Computed values

r²SCAN predicts that triclinic HfTiZr₂O₈ (#1) (remark: doubtful) has an effective mass of electrons of 4.38 m_e.